DFT results

| Compound | Space group | Case | Functional | Remark | Calculated band gap [eV] | experiment |
|---|---|---|---|---|---|---|
| BaNi2Si | - | (100) film, about 10 Å thick, with Sr for the outermost Ba | HISS+SOC | - | 0.00 | - |
| calcium lanthanum cobalt germanide CaLaCo4Ge4 | P4/mmm | (101) surface plane, 11.1 Å thick | r²SCAN+rVV10 | - | 0.00 | - |
| nickel sulfide NiS2 | - | thin (100)-oriented layer, roughly 9 Å in thickness, outermost S sites occupied by O | HSE | - | 0.00 | - |
| lanthanum palladium arsenide LaPdAs | P63/mmc | (11-20) surface plane, 8.7 Å thick | r²SCAN | - | 0.32 | - |
| PtNi2 | - | (010) film, about 11 Å thick | GGA-PBEsol | - | 0.00 | - |
| intermetallic PdAl2 | Fm-3m | (110) surface plane, 14.6 Å thick | HSE | - | 0.00 | - |
| LaRhNiSnAs | P4/nmm | (100) surface, 12.8 Å film | GGA-PBEsol | - | 0.00 | - |
| intermetallic Co3Cu2NiAl6 | Pm | - | r²SCAN | - | 0.00 | - |
| LiTlCl4 | C2/m | sheet, 1 layer | HISS | - | 4.16 | - |
| ordered In0.2Al0.8P0.2Sb0.8 | I-4 | (100) surface plane, 14.4 Å thick | HSE12 | - | 1.14 | - |
| Zn2Ag3CuSi2S8 | C2 | - | DFT-LDA | - | 1.37 | - |
| intermetallic CaYPd4Al2 | P-6m2 | (11-20) surface plane, 6.5 Å thick | HSE | - | 0.00 | - |
| yttrium tantalum bismuth oxide Y2TaBiO8 | I-4m2 | - | HSE | - | 3.50 | - |
| zirconium titanium germanide Zr2Ti3Ge4 | P21/c | (010) surface plane, 6.9 Å thick | DFT-LDA | - | 0.00 | - |
| Cu4Pb3CaAs4F4 | I4mm | - | GGA-PBEsol | - | 0.00 | - |
| ordered HfS1.5Te0.5 | Pm | 2D sheet, layer count 2 | HISS+SOC | - | 0.63 | - |
| MnNi3 | I4/mmm | - | vdW-DF2 | not the ground state | 0.00 | MnNi3 (ordered fcc, Pm-3m): band gap 0 eV (metallic, no gap) |
| Ni5AsTe2 | I4/mmm | 2D sheet, layer count 3 | PBEsol+DMFT | - | 0.00 | - |
| ScPtAgIn | - | (110) film, about 12 Å thick, with Au for the outermost Ag | HSE | - | 0.00 | - |
| intermetallic Pd3Cu | P63/mmc | (0001) surface plane, 4.4 Å thick | GGA-PBEsol | - | 0.00 | - |
| copper aluminum selenide CuAl2Se4 | I-42m | (101) surface plane, 19.1 Å thick | r²SCAN | - | 0.00 | - |
| intermetallic Ru5Pt3 | C2/m | - | GGA-PBEsol | - | 0.00 | - |
| In4AgCuSb2Se4 | C222 | - | GGA-PBEsol | - | 0.00 | - |
| intermetallic Ni2In3 | P-3m1 | (11-20) surface plane, 6.5 Å thick | GGA-PBEsol | - | 0.00 | - |